Simulation summary

PBEsol gives neutral Cl on the P site (Cl(P)) (site 2 of 2) in monoclinic ordered Li4PBr0.5Cl0.5 (P2/m, #10) (24-atom supercell, referenced to the pure elements) a formation energy of -0.05 eV. r²SCAN+rVV10 gives cubic Y4NiPt3Sb4 (P-43m, #215) a bulk modulus of 108 GPa. PBE+D3(BJ) predicts that monoclinic CdTiCl6 (C2, #5) (remark: without LO-TO splitting) has a highest zone-center phonon frequency of 321 cm⁻¹. PET-OMAD-S (machine-learned potential) gives a (11-20)-oriented trigonal SrInAl2Sb surface (P3m1, #156) (9.0-Å-thick slab) a surface energy of 0.47 J/m².